DFT results

crystal  case  theory  remark  CBM depth below vacuum [eV]
GeSb₂S₄  sheet  r2SCAN  doubtful  6.01
Ga₂Te₂ClI  sheet, biaxial strain ε∥ = +0.75%  PBEsol  doubtful  4.41
GeBiSbTe4  sheet, +1% biaxial strain in its plane  WC  doubtful  4.44
In6Se5S  sheet  PBE+D4  doubtful  4.45
BiSbSe₂Te  sheet, uniaxial Δa/a0 = +1%, with a the shortest lattice vector  PBEsol  -  4.82
BiGe₂SbS₅  sheet, biaxial strain ε∥ = +0.75%  HSEsol  doubtful  5.04
copper tungsten sulfide (Cu₂WS₄)  sheet  HSE06  -  4.10
Hf₂ZrS₂Se₄  sheet, in-plane uniaxial ε = +1.5%, ⊥ shortest lattice translation  HSE06@PBE  -  4.58
zirconium tin sulfide (ZrSnS₄)  sheet  LDA  -  6.56
WSSe  sheet  r2SCAN  -  3.80
Bi2Te3  sheet  WC  -  4.32
ScTeCl  sheet, biaxial strain ε∥ = +3%  PBE  doubtful  3.82
indium gallium selenide (InGaSe₂)  sheet  PBE  doubtful  4.43
SnSb₂S₂Te₂  sheet  PBE  doubtful  4.77
WMo₂S₄TeSe  sheet, biaxial strain ε∥ = +3%  PBE0@PBE  doubtful  3.39
Bi₂SSeTe  sheet  PBEsol  doubtful  4.70
Bi₂Sb₄Se₃Te₆  sheet, biaxial strain ε∥ = +1%  PBE  -  4.61
molybdenum telluride (MoTe₂)  sheet  PBE  -  3.78
molybdenum sulfide (MoS₂)  sheet, biaxial strain ε∥ = +1.2%  PBE  -  4.44
Al2SeS  sheet, +6% biaxial strain in its plane  PBEsol  -  4.19
indium gallium telluride (InGaTe₂)  sheet  r2SCAN  doubtful  3.83
Ga₂SeS  sheet, biaxial strain ε∥ = +4.5%  MS2  doubtful  4.20
Ge₄Te₃S  sheet, biaxial strain ε∥ = +2.4%  MS2  -  3.60
InOCl  sheet  PBEsol  -  4.91